At the r2SCAN level, La5AuGe2 (I4/mcm) shows a plasma energy ħω_p of 1.96 eV, a root-mean-square Fermi velocity of 2.49 ×10⁵ m/s, a bulk resistivity × electron mean free path of 34.9 ×10⁻¹⁶ Ω m², a minimum unscreened plasma frequency of 1.81 eV, a maximum plasma energy ħω_p of 2.22 eV and a best-axis ρλ of 30.1 ×10⁻¹⁶ Ω m².
At the r²SCAN+rVV10 shifted to the HSE06 gap level, BaLuCuTe2Se (Cmcm) shows a calculated E_onset − Eg of 0.70 eV, a threshold energy for direct absorption of 10 per micrometer of 3.14 eV, a linear absorption coefficient (direct transitions, 589 nm) of 1.1 per μm and an ideal solar cell efficiency η (thickness L = 0.5 μm, direct absorption) of 14.1 %.
At the r²SCAN+rVV10 level, Mn2Se3 (R-3m) shows a spectral position of the reflectivity minimum of 400 nm and a dip reflectance of 26 %.
According to r2SCAN, Ra3Re2O9 (R-3m) has a net spin moment of 0.14 μB per atom.
According to r²SCAN+rVV10, KSnVTe4 (Pm) has a net spin moment of 0.00 μB per atom.
At the r2SCAN level, CaNiRhP2 (I-4m2) shows a ⟨q_Bader⟩(Ca) of 1.38 e, a ⟨q_Bader⟩(Ni) of 0.12 e, a ⟨q_Bader⟩(Rh) of -0.37 e and a ⟨q_Bader⟩(P) of -0.56 e.
At the r2SCAN level, Eu3S2F4 (I4/mmm) shows a principal EFG component Vzz at the S site of -1.58 ×10²¹ V/m², a S quadrupolar asymmetry parameter ηQ of 0.00, a S NQCC (absolute value) of 2.66 MHz, a highest-frequency S NQR line of 1.33 MHz, a principal EFG component Vzz at the F site of -0.42 ×10²¹ V/m² and a F quadrupolar asymmetry parameter ηQ of 0.63.
According to r²SCAN+rVV10, La6MnBi2 (P-62m) has a density of states at the Fermi energy including spin-orbit interaction of 0.61 per eV per atom.